First-principles data

r²SCAN with HSE06 band edges predicts that an iron interstitial defect in luzonite Ga3AlAs4 (space group P-43m, no. 215) (an ordered alloy, with the pure elements as reservoirs) (remark: a lower state may be missing; not checked against measurements) has a formation energy with the Fermi level at midgap of 2.36 eV and a defect charge state q (EF at midgap) of 1 e.
hybrid DFT (HSE06) predicts that Sr on Bi's site in rhombohedral Bi2Te3 (space group R-3m) (with the pure elements as reservoirs) (remark: not checked against measurements) has a formation energy with the Fermi level at midgap of -2.79 eV, a defect charge state q (EF at midgap) of -1 e and a defect formation energy at the valence band maximum (q = -1) of -2.36 eV.
r²SCAN with HSE06 band edges gives Mn on Mg's site in MgZnO2 (space group Pmc21) (an ordered alloy, with the pure elements as reservoirs) (remark: not checked against measurements) a formation energy with the Fermi level at midgap of 1.83 eV and a defect charge state q (EF at midgap) of 1 e.
rev-vdW-DF2 with HSE06 band edges predicts that Sn on Mg's site in MgZn7Se8 (space group F-43m) (an ordered alloy, with the pure elements as reservoirs) (remark: not checked against measurements) has a formation energy with the Fermi level at midgap of 2.85 eV and a defect charge state q (EF at midgap) of 1 e.
rev-vdW-DF2 with HSE06 band edges predicts that Se on Sb's site in Al2SbAs (space group P-4m2) (an ordered alloy, with the pure elements as reservoirs) (remark: not checked against measurements) has a formation energy with the Fermi level at midgap of -1.12 eV and a defect charge state q (EF at midgap) of 1 e.
hybrid DFT (HSE06) predicts that Ta on Al's site in InAl3As4 (space group P-43m) (an ordered alloy, with the pure elements as reservoirs) (remark: a hybrid suits this metal reservoir poorly; not checked against measurements) has a formation energy with the Fermi level at midgap of 2.69 eV, a defect charge state q (EF at midgap) of 0.00 e, a defect formation energy at the valence band maximum (q = +2) of 1.29 eV, a defect formation energy at the valence band maximum (q = +1) of 1.66 eV, a defect formation energy at the valence band maximum (q = 0) of 2.69 eV and a defect formation energy at the valence band maximum (q = -1) of 4.83 eV.
rev-vdW-DF2 with HSE06 band edges gives interstitial Ar in InAlP2 (space group P-4m2) (with the pure elements as reservoirs) (remark: a lower state may be missing; not checked against measurements) a formation energy with the Fermi level at midgap of 4.32 eV and a defect charge state q (EF at midgap) of 0.00 e.
rev-vdW-DF2 with HSE06 band edges predicts that Ge on As's site in Al4Sb3As (space group P-43m) (an ordered alloy, with the pure elements as reservoirs) (remark: not checked against measurements) has a formation energy with the Fermi level at midgap of 1.15 eV and a defect charge state q (EF at midgap) of -1 e.
hybrid DFT (HSE06) gives a substitutional manganese impurity at the hafnium site in Hf1 O4 Zr1 (space group P21, no. 4) (an ordered alloy, with the pure elements as reservoirs) (remark: a hybrid suits this metal reservoir poorly; not checked against measurements) a formation energy with the Fermi level at midgap of 5.45 eV, a defect charge state q (EF at midgap) of -2 e, a defect formation energy at the valence band maximum (q = +2) of 5.48 eV, a defect formation energy at the valence band maximum (q = +1) of 5.79 eV, a defect formation energy at the valence band maximum (q = 0) of 6.67 eV and a defect formation energy at the valence band maximum (q = -1) of 8.47 eV.
rev-vdW-DF2 with HSE06 band edges gives Pt on Al's site in AlSb (space group F-43m) (with the pure elements as reservoirs) (remark: not checked against measurements) a formation energy with the Fermi level at midgap of 1.50 eV and a defect charge state q (EF at midgap) of -1 e.
rev-vdW-DF2 with HSE06 band edges gives a substitutional palladium impurity at the silicon site in C1 N4 Si2 (space group Aea2, no. 41) (with the pure elements as reservoirs) (remark: not converged with the cell's size; not checked against measurements) a formation energy with the Fermi level at midgap of 6.78 eV and a defect charge state q (EF at midgap) of -1 e.
r²SCAN+rVV10 with HSE06 band edges predicts that Si on Zn's site in MgZnSe2 (space group P-4m2) (an ordered alloy, with the pure elements as reservoirs) (remark: not checked against measurements) has a formation energy with the Fermi level at midgap of 2.10 eV and a defect charge state q (EF at midgap) of 2 e.